According to r2SCAN ΔSCF on r2SCAN+rVV10 geometries, a surface Al atom (bonded to 3 O, and to 2 O of the adsorbate; 0.5 Å below the adsorbate-free surface's top heavy atom) beside reacted acetylacetone (enol) (split into C5H7O2 (on Al) and H (on O)) on bare amorphous Al2O3 (coverage 0.90 per nm²) (remark: one small patch, and a learned potential made the glass; other products may be lower) has a ΔBE(Al 2p3/2) vs. the substrate peak of -0.02 eV, an initial-state term of ΔE_B(Al 2p3/2) relative to the substrate line of -0.17 eV and a final-state term of ΔE_B(Al 2p3/2) relative to the substrate peak of 0.15 eV.